Calculations on CuBaPS4 (space group No. 82) with r2SCAN+rVV10 yield a shear modulus of 10.9 GPa, an E of 29.8 GPa, a Poisson ratio (ν) of 0.37, a theoretical density of 3.33 g/cm^3, a bulk modulus B of 34.3 GPa and an A^U of 1.7.
With r2SCAN+rVV10, we obtain for HgAg2GeTe2Se2 (space group No. 5) a shear modulus of 12.5 GPa, an E of 33.3 GPa, a Poisson ratio (ν) of 0.33, a theoretical density of 6.61 g/cm^3, a bulk modulus B of 32.1 GPa and an A^U of 1.1.
Calculations on Y2GeP (space group No. 63) with r2SCAN yield a shear modulus of 57.3 GPa, an E of 141 GPa, a Poisson ratio (ν) of 0.23, a theoretical density of 5.08 g/cm^3, a bulk modulus B of 85.5 GPa and an A^U of 0.53.
Calculations on Co2Ca2Ge2N (space group No. 12) with r2SCAN yield a shear modulus of 52.4 GPa, an E of 130 GPa, a Poisson ratio (ν) of 0.24, a theoretical density of 5.19 g/cm^3, a bulk modulus B of 82.4 GPa and an A^U of 0.71.
Calculations on BiGe4Te5 (space group No. 71) with r2SCAN+rVV10 yield a shear modulus of 15.0 GPa, an E of 40.9 GPa, a Poisson ratio (ν) of 0.37, a theoretical density of 6.86 g/cm^3, a bulk modulus B of 51.3 GPa and an A^U of 32.
Calculations on C14H20N6O8S2Zn (space group No. 2) with r2SCAN+rVV10 yield a shear modulus of 7.6 GPa, an E of 20.2 GPa, a Poisson ratio (ν) of 0.33, a theoretical density of 1.78 g/cm^3, a bulk modulus B of 14.0 GPa and an A^U of 7.5.
With r2SCAN, we obtain for Co2CeGe2 (space group No. 139) a shear modulus of 64.9 GPa, an E of 163 GPa, a Poisson ratio (ν) of 0.26, a theoretical density of 8.10 g/cm^3, a bulk modulus B of 111 GPa and an A^U of 0.04.
Calculations on C28H34 (space group No. 2) with r2SCAN+rVV10 yield a shear modulus of 4.1 GPa, an E of 11.1 GPa, a Poisson ratio (ν) of 0.34, a theoretical density of 1.18 g/cm^3, a bulk modulus B of 10.3 GPa and an A^U of 12.